First-principles data

* a-InGaZnO4 at a low density of 4.75 g/cm³, In atom (neighbours O at 2.11, 2.13, 2.16 and 2.31 Å; nearest metal Zn at 2.77 Å; 2.84 Å from the defect) with the most spin in its sphere at an O vacancy (charge +1; the missing O was bonded to 2 In, 1 Ga and 1 Zn; nearest metals Ga at 1.9 Å, Zn at 2.4 Å, In at 2.7 Å, In at 2.8 Å and Zn at 3.4 Å): r2SCAN (remark: a learned potential made the glass; this form is never the stable one in HSE06) net s spin on the atom (in its PAW sphere) 0.087 electrons, net p spin on the atom (in its PAW sphere) 0.066 electrons, net d spin on the atom (in its PAW sphere) 0.014 electrons